{"formula": "amorphous mixed oxide of indium, gallium and zinc in the atomic proportions 3:2:1", "case": "Ga atom (bonded to 4 O; 3.74 Å from the defect) at an O vacancy (charge +2; the missing O was bonded to 2 In and 1 Ga; nearest metals Ga at 2.1 Å, In at 2.4 Å, In at 2.4 Å, In at 3.5 Å and Ga at 3.7 Å)", "xc": "LAK on r2SCAN geometries", "remark": "such values missed their lab check; a learned potential made the glass", "C_Q (e²qQ/h) of ⁷¹Ga [MHz]": 4.7}